{"compound": "TlCu3O2", "space_group": "P2", "method": "MACE-MPA-0+D3(BJ) (machine-learned potential)", "incompressibility [GPa]": 48}
{"compound": "LuNiCuZn", "space_group": "R3m", "method": "PET-OMat-S (machine-learned potential)", "incompressibility [GPa]": 82}
{"compound": "Rb₂Zn₂PAs", "space_group": "P-6m2", "method": "PET-OMat-S (machine-learned potential)", "incompressibility [GPa]": 33}
{"compound": "BaCaOSe", "space_group": "P6₃mc", "method": "BEEF-vdW", "incompressibility [GPa]": 41}